Calculated properties

Crystal, Symmetry, Case, Method, Remark, VBM depth below vacuum [eV]
tetragonal CsAgCl2, -, "(100) slab, slab thickness = 5.0 Å", DFT (PBEsol), -, 5.67
CaGeO3 perovskite, #62, "(001) slab, slab thickness = 7.9 Å", r2SCAN meta-GGA, -, 6.40
ordered InTe0.5Se0.5, #164, "isolated sheet, layer number N = 1", rev-vdW-DF2, doubtful, 5.50
PbClI, #129, "(100) slab, slab thickness = 9.5 Å", r2SCAN meta-GGA, -, 6.80
Gd2O3, -, "(0001) film, about 12 Å thick, with Se for the outermost O", DFT (PBEsol), -, 6.27
ordered Cd0.8Hg0.2S0.6Te0.4, #8, "(010) slab, slab thickness = 6.5 Å", DFT (PBEsol), -, 5.49
BaCaZnAs2, #36, "(110) slab, slab thickness = 12.5 Å", r2SCAN meta-GGA, -, 2.94
ordered In0.5Al0.5Te, #160, "(11-20) slab, slab thickness = 4.1 Å", HSE06 hybrid DFT, doubtful: this k-mesh is coarse for a metal, 5.67